First-principles data

[r2SCAN on HSE06 geometries] wurtzite GaN [P63mc], Ca on Ga's site next to Mn on Ga's site, charge 0, spin 3/2, about Cs symmetry, nucleus: Ga with 4 N at 1.93 to 1.95 Å, 3.23 Å from the atom with the most spin, mean of 2 alike (remark: the isotropic part lacks core polarization; in a test radical the isotropic part was over 25% off the all-electron value): A_iso(⁶⁹Ga) = 23.8 MHz, b(⁶⁹Ga) (axial hf term, A∥ = a + 2b) = 1.85 MHz
[r2SCAN+rVV10] a-ZnSnO3, reaction Zn-O + H2O → Zn-OH + H-O of one molecule with one Zn-O bond, bond length 2.06 Å (representative site), attacked Zn bonded to 5 O, leaving O bonded to 2 Sn and 2 Zn, angles to the bond 104°, 109° and 110°, precursor state with the molecule alongside (remark: a learned potential made the glass; other bonds change too): q_Bader(attacked Zn) = 1.34 e, AIM charge on the departing oxygen atom = -1.27 e, QTAIM charge of the molecule's O atom = -1.33 e, q_Bader(transferred H) = 0.64 e
[r2SCAN+rVV10 on rev-vdW-DF2 geometries] bare m-ZrO2(001) surface, ordered monolayer of the sulfonic acid C8H18O3S (R-SO3H → RSO3* + H*, R = octyl, H* on a surface anion) (remark: not checked against measurements; the surface may rebuild to a lower form; a small difference, which magnifies errors; at one density or more, includes a rearrangement of the surface): grafting energy per additional molecule between grafting densities of 2.48 and 3.73 nm⁻² (negative = favourable) = -3.5 eV
[r2SCAN-D4/SMD//B3LYP-D4] the aqueous cleavage of the Si-O bond of SiF-O at a corner of the prism Si6O9, on the edge between its two triangles, whose other corners bear H (a cluster model of SiO2) by HF2⁻, 3 further explicit waters, etchant at 1 mol/L, associative path (remark: this method missed its lab check; in ωB97M-V/SMD it lies below a neighboring minimum, so is no barrier from that side): G(TS3, H transfer) − G(isolated reactants) at 25 °C = -1.6 kJ/mol
[r2SCAN] Cd-doped InAlP2 (P-4m2, 1.4×10²¹ cm⁻³, 12.5% of Al sites substituted), ordered alloy phase, periodic dopants in the neutral charge state, undoped r2SCAN lattice vectors, spin-orbit effects omitted (remark: the same calculation in HSE06 missed its lab check; the band is ill-defined at some k-points; the mass is rough, as the band is strongly mixed): m*_opt (holes) = 0.674 m_e, intraband plasma frequency = 1.67 eV
[r2SCAN+rVV10] a free-standing (111) film of 6 cation layers cut from monoclinic (P21/c) ZrO2, bare, doped with 1 Si for Zr per 49 Å² cell, dopants in the second cation layer (remark: not checked against measurements): mean change on doping in the bond vectors of cation layer 1, counted from the face near the dopants = 0.29 Å, mean change on doping in the bond vectors of cation layer 2, counted from the face near the dopants = 0.35 Å, mean change on doping in the bond vectors of cation layer 3, counted from the face near the dopants = 0.14 Å, mean change on doping in the bond vectors of cation layer 4, counted from the face near the dopants = 0.07 Å, mean change on doping in the bond vectors of cation layer 5, counted from the face near the dopants = 0.04 Å, mean change on doping in the bond vectors of cation layer 6, counted from the face near the dopants = 0.02 Å
[r2SCAN] monoclinic ordered Sc0.125Al0.875N [Cm], Re atom occupying an Al lattice site (ReAl), chemically ordered alloy, 2a site, 4 N neighbors, mean bond length 1.91 Å (remark: the spin is unsure): unpaired-electron count n_unp at a net charge of +4 = 0.0, unpaired-electron count n_unp at a net charge of +3 = 1, unpaired-electron count n_unp at a net charge of +2 = 2, local magnetic moment on the Re atom in charge state +3, within its PAW sphere = 0.75 μ_B, local magnetic moment on the Re atom in charge state +2, within its PAW sphere = 1.52 μ_B
[r2SCAN ΔSCF on r2SCAN+rVV10 geometries] adsorbate-free Al(111), Cl atom (in BCl2; bonded to B) of the adsorbed product of the step BCl3 → BCl2* + Cl*, surface coverage 0.91 nm⁻² (remark: not checked against measurements; the product may have lower forms): Cl 2p3/2 binding energy shift relative to Cl bonded to B in gas-phase BCl3 (work function of the adsorbate-free surface added) = -3.90 eV, Cl 2p3/2 BE shift, initial-state part (adsorbate-free surface WF added, reference: Cl bonded to B in gas-phase BCl3) = -1.01 eV, Cl 2p3/2 BE shift due to final-state effects, referenced to Cl bound to B in BCl3 vapor (WF of the adsorbate-free surface added to the BE) = -2.89 eV